Calculated properties

Formula, Symmetry, Case, Method, Lowest optical phonon at the zone centre (negative if imaginary) [cm⁻¹]
graphite (C), P63/mmc, +1.12% shear strain between [1-100] and [11-20], rVV10, 40.54
NiCu2Zn, P4/mmm, -1.5% uniaxial strain along [001], DFT-PBE, 159.9
WMoS2Se2, P3m1, -1% biaxial strain in the (0001) plane, r2SCAN+rVV10, 16.29
CuBiF4, Cmmm, -, DFT-r2SCAN, -110.8
InTe, -, sheet, PET-OMAD-S (machine-learned potential), 30.02
In2PAs, P-4m2, -, DFT-PBEsol, 59.08
Cu2Al3, P-3m1, "+1.6% biaxial strain in the (0001) plane, other dimensions held", DFT-PBE, 102.0
La2NP, R-3m, -, PET-OMAD-S (machine-learned potential), -67.04
SnGe2O6, C222, -, MACE-MPA-0+D3(BJ) (machine-learned potential), -109.0
W2MoSi6, C222, -, PET-OMAD-S (machine-learned potential), 144.7
TiVNbN3, P3m1, -, PET-OMat-S (machine-learned potential), 120.2
KCd4P3, R-3m, -, DFT-PBEsol, 41.01
Mo4BCP2, P-3m1, -, SevenNet-0 (machine-learned potential), 74.65
Y2ScAlO6, P4/mmm, -, SevenNet-l3i5 (machine-learned potential), -221.5
NiCuZn2, Pmmm, +2.4% biaxial strain in the (010) plane, DFT-PBE, 136.2
InGa2As3, Imm2, +4.5% uniaxial strain along [001], GFN1-xTB (tight binding), 37.35
SnSi2Ge3, Imm2, -, optB88-vdW, 61.69
Mg4SiGe, P4/mmm, -1.5% uniaxial strain along [100], PET-MAD-S 1.6+D3(BJ) (machine-learned potential), 152.3
Ge5Si, Imm2, -, RPBE, 77.38
cesium chloride, Pm-3m, -3% biaxial strain in the (110) plane, MS2, 85.60
ZrSiGe2, P-4m2, -, DFT-r2SCAN, 34.33
In2Co3Ni3C2, P-4m2, -, PET-OMat-S (machine-learned potential), 71.46
AuInSnO4, Pmc21, -, SevenNet-l3i5 (machine-learned potential), -107.1
h-MgO, P63/mmc, at 4 GPa, rigid-ion Morse (force field), 260.7